We ran HSE06 ΔSCF on r²SCAN geometries on an O atom (neighbours Ga at 1.88 Å (which has 5 O), In at 2.01 Å (4 O), In at 2.09 Å (6 O)) in amorphous indium gallium oxide with an atomic In:Ga ratio of 1:5 (defect-free, quenched sample 7) (remark: not checked against measurements; a learned potential made the glass) and found that its oxygen 1s core-level binding energy minus its mean value in the film without defects is 0.02 eV.

When an O atom (bonded to 1 H at 1.02 Å, 1 Si at 1.75 Å and 1 Al at 1.85 Å; bonded to the added H; 0.5 Å into the amorphous SiO2 from the interface) at interstitial H (charge +1; 0.1 Å into the amorphous Al2O3 from the interface) in a stack of amorphous SiO2 with an amorphous Al2O3 overlayer is calculated with HSE06 ΔSCF (remark: atoms' shifts narrowly missed their lab check; one small model of the interface; includes a wider rearrangement of the stack), the XPS binding-energy shift of O 1s from the same atom's defect-free value is 2.39 eV.

When an O atom (neighbours Ga at 1.79 Å (which has 4 O), In at 2.01 Å (5 O), Zn at 2.03 Å (5 O); 2.15 Å from the defect) at an O vacancy holding one H (charge +1; as H on metal; the missing O was bonded to 2 In and 2 Ga; nearest metals In at 2.1 Å, Ga at 2.2 Å, Ga at 2.4 Å, In at 2.5 Å and Zn at 2.9 Å) in amorphous In-Ga-Zn oxide (In:Ga:Zn = 2:3:1) is calculated with r²SCAN ΔSCF (remark: not checked against measurements; a learned potential made the glass; without the cell's charged background, about 0.2 eV higher per unit of positive charge), the oxygen 1s core-level binding energy minus its mean value in the film without defects is -0.44 eV.

We ran HSE06 ΔSCF on r²SCAN geometries on an O atom (neighbours Zn at 1.87 Å (which has 4 O), Zn at 1.92 Å (4 O), Zn at 1.96 Å (4 O); 3.88 Å from the defect) at an O vacancy holding one H (charge -1; as H on metal; the missing O was bonded to 1 In and 3 Zn; nearest metals In at 1.5 Å, Zn at 1.8 Å, Zn at 1.9 Å, Zn at 2.2 Å and In at 3.3 Å) in amorphous indium zinc oxide with an atomic In:Zn ratio of 1:3 (remark: not checked against measurements; a learned potential made the glass; it may ionize in a larger cell; metals trap two of the electrons, and in HSE06 such forms are almost never as stable as charge +1; without the cell's charged background, about 0.2 eV higher per unit of positive charge) and found that its oxygen 1s core-level binding energy minus its mean value in the film without defects is -0.84 eV.

We ran HSE06 ΔSCF on r²SCAN geometries on an O atom (of a hydroxyl; neighbours Ga at 1.84 Å (which has 4 O), Zn at 1.89 Å (4 O); H at 0.987 Å; 0.99 Å from the defect) at interstitial H (charge +1; as a hydroxyl; nearest metals Zn at 2.4 Å, Ga at 2.5 Å, Ga at 2.8 Å, Ga at 2.8 Å and Ga at 2.9 Å) in amorphous gallium zinc oxide with an atomic Ga:Zn ratio of 2:1 (remark: a learned potential made the glass; includes a lasting rearrangement of the glass; without the cell's charged background, about 0.2 eV higher per unit of positive charge) and found that its oxygen 1s core-level binding energy minus its mean value in the film without defects is 1.44 eV.

We ran HSE06 ΔSCF on an O atom (bonded to 1 H at 0.97 Å, 2 Al at 1.90 to 1.92 Å and 1 Zn at 2.22 Å; bonded to the added H; 0.4 Å into the amorphous Al2O3 from the interface) at N on O's site with added H (charge +5; spin moment 1 μB; 1.1 Å into the amorphous InGaZn4O7 from the interface) in a stack of amorphous Al2O3 on amorphous InGaZn4O7 (remark: atoms' shifts narrowly missed their lab check; one small model of the interface; the mean of any spin-split line; includes a wider rearrangement of the stack; atoms move off their sites) and found that its XPS binding-energy shift of O 1s from the same atom's defect-free value is 2.79 eV.

When an O atom (of a hydroxyl; neighbours Zn at 1.99 Å (which has 4 O), Zn at 2.02 Å (4 O), Zn at 2.02 Å (3 O); H at 1.001 Å; 1.0 Å from the defect) at interstitial H (charge -1; as a hydroxyl; nearest metals Zn at 2.1 Å, Zn at 2.3 Å, Zn at 2.4 Å, In at 2.5 Å and In at 2.7 Å) in amorphous 2:1:3 indium-gallium-zinc oxide is calculated with LAK ΔSCF on r²SCAN geometries (remark: a learned potential made the glass; the structure isn't a minimum in HSE06; metals trap two of the electrons, and in HSE06 such forms are almost never as stable as charge +1; includes a lasting rearrangement of the glass; without the cell's charged background, about 0.2 eV higher per unit of positive charge), the oxygen 1s core-level binding energy minus its mean value in the film without defects is 1.15 eV.

When an O atom (bonded to C, and to Zr of the surface; accepting an H bond from O) of intact adsorbed CF3COOH on hydroxylated monoclinic ZrO2(-111), with 4.5 bridging OH per nm² (coverage 0.75 per nm²) is calculated with PBEsol ΔSCF on r²SCAN+rVV10 geometries (remark: not checked against measurements; at best metastable, as a reacted form is lower; a bond of the surface opens), the O 1s binding energy minus that of O bonded to C in gaseous CF3COOH is -3.32 eV.

We ran PBEsol ΔSCF on HSE06 geometries on an O atom (bonded to 3 Zr at 2.12 to 2.26 Å; 4.5 Å from the defect's centre; 3.6 Å into the amorphous ZrO2 from the other interface) at an O vacancy (charge +2; 4.1 Å into the amorphous ZrO2 from the interface) in a stack of amorphous ZrO2 on amorphous Al2O3 (remark: atoms' shifts narrowly missed their lab check; one small model of the interface; includes a wider rearrangement of the stack) and found that its XPS binding-energy shift of O 1s from the same atom's defect-free value is 0.32 eV, its initial-state contribution to the O 1s core-level shift relative to the same atom without the defect is 0.39 eV and its final-state relaxation contribution to the O 1s BE shift vs. the same atom with no defect is -0.07 eV.

We ran LAK ΔSCF on r²SCAN geometries on an O atom (of a hydroxyl; neighbours Ga at 2.04 Å (which has 6 O), In at 2.32 Å (5 O), In at 2.39 Å (6 O); H at 0.971 Å; 0.97 Å from the defect) at interstitial H (charge +1; as a hydroxyl; nearest metals Ga at 2.4 Å, In at 2.6 Å, Ga at 2.9 Å, In at 2.9 Å and In at 3.1 Å) in amorphous indium gallium oxide with an atomic In:Ga ratio of 2:1 (remark: a learned potential made the glass; without the cell's charged background, about 0.2 eV higher per unit of positive charge) and found that its oxygen 1s core-level binding energy minus its mean value in the film without defects is 1.96 eV.

When an O atom (in a molecule with no bond to the surface; bonded to C and Si; one of 3 alike) of intact adsorbed SiPh(OMe)3 on TMS-functionalized α-cristobalite SiO2(101) with 2.4 O-TMS and 2.4 OH per nm² (coverage 0.61 per nm²) is calculated with r²SCAN ΔSCF on r²SCAN+rVV10 geometries (remark: not checked against measurements; one of several forms of this termination), the core-level O 1s binding-energy shift (relative to O bonded to C and Si in gaseous SiPh(OMe)3) is -0.36 eV, the initial-state part of the O 1s shift (relative to O bonded to C and Si in gaseous SiPh(OMe)3) is 0.47 eV and the final-state (screening) part of the O 1s shift (relative to O bonded to C and Si in gaseous SiPh(OMe)3) is -0.83 eV.

We ran HSE06 ΔSCF on an O atom (bonded to 3 Zr at 2.06 to 2.16 Å; 2.2 Å from the defect's centre; 5.6 Å into the amorphous Hf0.5Zr0.5O2 from the interface) at interstitial H (charge +1; 4.6 Å into the amorphous Hf0.5Zr0.5O2 from the interface) in a stack of amorphous SiO2 with an amorphous Hf0.5Zr0.5O2 overlayer (remark: atoms' shifts narrowly missed their lab check; one small model of the interface) and found that its XPS binding-energy shift of O 1s from the same atom's defect-free value is 0.23 eV.

We ran r²SCAN ΔSCF on an O atom (neighbours Ga at 1.85 Å (which has 4 O), Ga at 1.87 Å (4 O), In at 2.28 Å (6 O); 2.34 Å from the defect) at an O vacancy holding one H (charge +1; as H on metal; the missing O was bonded to 1 In and 2 Ga; nearest metals Ga at 1.9 Å, In at 2.3 Å, Ga at 2.5 Å, Ga at 2.8 Å and Ga at 3.5 Å) in amorphous indium gallium oxide with an atomic In:Ga ratio of 1:2 (remark: not checked against measurements; a learned potential made the glass; without the cell's charged background, about 0.2 eV higher per unit of positive charge) and found that its oxygen 1s core-level binding energy minus its mean value in the film without defects is 0.05 eV.

When an O atom (bonded to 2 O) of intact adsorbed O3 on Ge(100)-p(2×2) (clean, buckled dimers) (coverage 0.78 per nm²) is calculated with r²SCAN ΔSCF on r²SCAN+rVV10 geometries (remark: not checked against measurements; at best metastable, as a reacted form is lower; less sure, as electrons probably drifted into a level that the hole pulls down), the ΔBE(O 1s) relative to the O atom bonded to 2 O atoms in O3(g) is -9.39 eV and the ΔE_FS, final-state contribution to the O 1s BE shift relative to O bonded to 2 O in gaseous O3 is -4.10 eV.

We ran PBEsol ΔSCF on r²SCAN+rVV10 geometries on an O atom (in C2H5O; bonded to C, and to Ti of the surface; accepting an H bond from O) of the adsorbed product of the step OH* + EtOH → OEt* + H2O on surface-hydroxylated anatase TiO2(001) (4.7 OH_t/nm²) (coverage 0.78 per nm²) (remark: not checked against measurements; the real surface's full reconstruction is left out; the product may have lower forms) and found that its O 1s core-level binding-energy shift from O bonded to H and C in ethanol vapor is -1.93 eV.

We ran all-electron r²SCAN ΔSCF on r²SCAN+rVV10 geometries on an O atom (bonded to S; one of 2 alike) of gaseous sulfuryl chloride (SO2Cl2) (isolated molecule) and found that its O 1s binding energy shift relative to O bonded to 2 H in gas-phase H2O is -0.40 eV.

When a hydroxyl's O at interstitial H (charge +1) in amorphous 1:2:1 indium-gallium-zinc oxide is calculated with LAK ΔSCF on r²SCAN geometries (remark: a learned potential made the glass; without the cell's charged background, about 0.2 eV higher per unit of positive charge; some sites include a lasting rearrangement of the glass), the average O 1s BE shift for the 5 sites with 1 In and 1 Ga nearest neighbors (vs. the O mean in the defect-free film) is 1.54 eV and the mean O 1s binding energy of the 3 sites bound to 1 In, 1 Ga and 1 Zn minus that of all O atoms in the defect-free film is 1.80 eV.

When an O atom (bonded to 3 Al at 1.78 to 2.06 Å; 2.2 Å from the defect's centre; 5.4 Å into the amorphous Al2O3 from the other interface) at interstitial H (charge +1; 4.2 Å into the amorphous Al2O3 from the interface) in a stack of In2O3(001) (bixbyite, Ia-3) with an amorphous Al2O3 overlayer is calculated with HSE06 ΔSCF (remark: atoms' shifts narrowly missed their lab check; one small model of the interface; includes a wider rearrangement of the stack), the XPS binding-energy shift of O 1s from the same atom's defect-free value is 0.78 eV.

We ran HSE06 ΔSCF on r²SCAN+rVV10 geometries on an O atom (in C6H14O3V; bonded to V) of the adsorbed product of the step N-H* + VO(OiPr)3 → N-VO(OiPr)2* + iPrOH on Si3N4(0001) (β phase, NH2: 6.0 nm⁻², NH: 6.0 nm⁻²) (coverage 0.67 per nm²) (remark: not checked against measurements; the product may have lower forms; less sure, as electrons probably drifted into a level that the hole pulls down) and found that its core-level O 1s binding-energy shift (relative to O bonded to V in gaseous VO(OiPr)3) is -1.58 eV.

We ran HSE06 ΔSCF on an O atom (bonded to 2 In at 2.06 to 2.10 Å and 1 Hf at 2.17 Å; 4.1 Å from the defect's centre; 1.4 Å into the amorphous In2O3 from the interface) at Al on In's site with added H (charge +1; 1.0 Å into the amorphous HfO2 from the interface) in a stack of amorphous In2O3 with an amorphous HfO2 overlayer (remark: atoms' shifts narrowly missed their lab check; one small model of the interface) and found that its O 1s core-electron binding energy shift (ΔCEBE), zeroed at the interior average of the amorphous In2O3 film without the defect is 0.01 eV.

When an O atom (of a hydroxyl; neighbours Ga at 1.98 Å (which has 5 O), Zn at 1.98 Å (4 O), Zn at 2.00 Å (4 O); H at 1.019 Å; 1.02 Å from the defect) at interstitial H (charge +1; as a hydroxyl; nearest metals Zn at 2.3 Å, Ga at 2.3 Å, Zn at 2.4 Å, Ga at 2.6 Å and Ga at 2.6 Å) in amorphous gallium zinc oxide with an atomic Ga:Zn ratio of 1:1 is calculated with HSE06 ΔSCF on r²SCAN geometries (remark: a learned potential made the glass; without the cell's charged background, about 0.2 eV higher per unit of positive charge), the oxygen 1s core-level binding energy minus its mean value in the film without defects is 1.04 eV.

We ran PBEsol ΔSCF on r²SCAN geometries on a Na-for-Sn substitution (Na(Sn)) in alpha-tin monoxide (charge -1, atom: O with 3 Sn at 2.13 to 2.16 Å and 1 Na at 2.30 Å, 2.3 Å from the defect) (remark: such values missed their lab check) and found that its O 1s core-level shift relative to the perfect crystal is -0.48 eV.

When an O atom (in C4CoO4; bonded to C; O-C 1.14 Å; one of 2 alike) of reacted Co2(CO)8 (split into 2 × C4CoO4 (on Cu)) on bare Cu(111) (coverage 1.14 per nm²) is calculated with PBEsol ΔSCF on r²SCAN+rVV10 geometries (remark: not checked against measurements; other products may be lower; a charge-transfer final state, so the main line may lie higher), the ΔE_B(O 1s) + Φ(adsorbate-free surface), relative to the average over 6 O bonded to C in gaseous Co2(CO)8 is -1.99 eV.

When an O atom (neighbours Ga at 1.84 Å (which has 4 O), Zn at 1.91 Å (4 O), Zn at 1.91 Å (4 O); 3.47 Å from the defect) at an O vacancy with one H 4.1 Å away (charge -1; as H on metal; the missing O was bonded to 2 Ga and 1 Zn; the metals nearest to the vacant site are In at 2.0 Å, In at 2.1 Å, In at 2.4 Å, Ga at 2.8 Å and Ga at 3.5 Å) in amorphous-phase InGaZnO4 is calculated with HSE06 ΔSCF on r²SCAN geometries (remark: not checked against measurements; a learned potential made the glass; it may ionize in a larger cell; metals trap two of the electrons, and in HSE06 such forms are almost never as stable as charge +1; without the cell's charged background, about 0.2 eV higher per unit of positive charge), the oxygen 1s core-level binding energy minus its mean value in the film without defects is -0.53 eV.